Calculated properties

r2SCAN gives the (201) surface of RhPtGe [Pnma] a vacuum work function of 4.9 eV.
the study of a defect (r2SCAN+rVV10, against HSE06's band edges) predicts that a hydrogen interstitial in KLuSnO4 [#62] has an E_form (mid-gap Fermi level, growth conditions favoring the defect) of -0.18 eV and an E_f(H_i⁺) at the VBM referenced to H2(g) of -2.01 eV.